Simulation summary

Calculations on the intermediate in the aqueous oxidation of the Si-Ge bond of Si(OH)F2-GeH3 (a cluster model of SiGe) by H2O2 (3 further explicit waters, etchant at 1 mol/L, multistep oxidation; at this point: adduct) with B3LYP-D4/C-PCM yield a r(Si–Ge_leaving) of 2.409 Å.
With B3LYP-D4/C-PCM, we obtain for the second transition state in the aqueous oxidation of the Si-Ge bond of Si(GeH3)(OH)2-GeH3 (a cluster model of SiGe) by H2O2 (2 further explicit waters, etchant at 1 mol/L, multistep oxidation; at this point: Ge-O forms, Si-Ge breaks, O-O breaks and H transfer) a r(Si–Ge_leaving) of 2.526 Å and an imaginary-mode frequency ν_i (magnitude) of 425 cm-1.